Formula, Space group, Theory, Remark, Computed electronic band gap [eV]
AgBa2ReO6, Fm-3m, HSE06, doubtful: two programs disagree under PBEsol, 2.13